Crystal, Symmetry, Case, Functional, Remark, Result
monoclinic ordered Sb2Al0.5Ga0.5N3, Cm, -, r²SCAN, -, density 4.926 g/cm³; average nearest-neighbour interatomic distance 1.972 Å; unit cell dimension a 14.50 Å; unit-cell edge length b 3.243 Å; length of lattice vector c 9.952 Å; β (conventional cell) 105.8 deg
monoclinic ordered Hf0.25Zr0.25Ti0.5O2, Cm, shear strain of +2.25% between the [010] and [100] directions, PBEsol, -, strain-induced change in total energy 0.728 meV atom⁻¹; shear stress τ 0.803 GPa
trigonal TiSnS4, P-3m1, -, PBE+rVV10L, -, theoretical energy gap 0.26 eV
trigonal NbWC, P3m1, -, PBEsol, -, lowest Γ-point phonon frequency excluding acoustic modes (imaginary reported as negative) 167.8 cm^-1
Y3InO, Pm-3m, -, MACE-MPA-0 (machine-learned potential), without LO-TO splitting, highest-frequency Γ mode without LO–TO splitting 316 cm^-1
Zr6CN5, C2/m, -, LDA, -, density of electronic states g(E) within roughly 0.4 eV on either side of the Fermi level 0.296 states/eV per atom
tetragonal CsGaRe2O6, P4/mmm, under biaxial strain of -2% in the (001) plane, PET-OMat-S (machine-learned potential), -, average volume per atom 13.3 Å³/atom
Y2Fe14Ga3C2, C2/m, -, PBE, -, average volume per atom 12.8 Å³/atom